Calculated properties

amorphous HfAl₂O₅ network, reaction Hf-O + H2O → Hf-OH + H-O of one molecule with one Hf-O bond, at one 2 Å bond picked as typical, with the attacked Hf bonded to 7 O, and the leaving O to 1 Al and 2 Hf at angles of 103° and 121° to the bond, in the product by r²SCAN+rVV10 (remark: a learned potential made the glass; other bonds change too; the attacked bond doesn't fully break) -> net charge on the attacked Hf by Bader partitioning 2.63 e, q_Bader(leaving O) -1.41 e, net Bader charge on the reacting molecule's O -1.31 e, Bader charge of the transferred hydrogen 0.64 e
amorphous Hf2Si2O5N2, reaction Hf-N + H2O → Hf-OH + H-N of one molecule with one Hf-N bond, at one 2.12 Å bond picked as typical, with the attacked Hf bonded to 3 O and 2 N, and the leaving N to 1 Si and 2 Hf at angles of 99° and 135° to the bond, in the product by r²SCAN+rVV10 (remark: a learned potential made the glass; other bonds change too; the attacked bond doesn't fully break) -> net charge on the attacked Hf by Bader partitioning 2.58 e, q_Bader(leaving N) -1.75 e, net Bader charge on the reacting molecule's O -1.31 e, Bader charge of the transferred hydrogen 0.39 e